Simulation summary

Within GGA-PBEsol, the band of the Si-Cl stretch of Cl bonded to Si (mixed with the motion of the slab's own bonds; one mode per cell) at the reacting site before the step Cl* + H* → HCl(g) (at two bonded surface atoms (Si-Cl and Ge-H)) on otherwise H-passivated (110) surface of Si (computational cell 1.3 nm² in area) is found to have a mean length of the stretching bonds of 2.093 Å.
The band of the Si-O stretch of OH bonded to Si (mixed with the motion of the slab's own bonds; the higher in wavenumber of 2 such; 2 modes per cell) at the reacting site before the step O-H* + O-Hf(C5H5)(NMe2)2* → (O)2Hf(C5H5)(NMe2)* + HNMe2 (earlier: HfCp(NMe2)3 binds at O-H and loses NMe2 as HNMe2) on amorphous SiO2 surface model (OH coverage = 4.1 nm⁻²) (computational cell 1.5 nm² in area) was studied in GGA-PBEsol (remark: one small patch, and a learned potential made the glass), where its mean length of the stretching bonds equals 1.607 Å.
The band of the symmetric N-H stretch of weakly hydrogen-bonded NH2 bonded to Si (one mode per cell) at the reacting site after the step N-MoCl4* + NH3 → N-MoCl3(NH2)* + HCl (earlier: MoCl5 binds at N-H and loses Cl as HCl; one surface proton had also moved) on β-Si3N4(0001) (NH2: 6.0 nm⁻², NH: 6.0 nm⁻²) (computational cell 1.5 nm² in area) was studied in rev-vdW-DF2 (remark: the product may have lower forms), where its mean length of the stretching bonds equals 1.024 Å.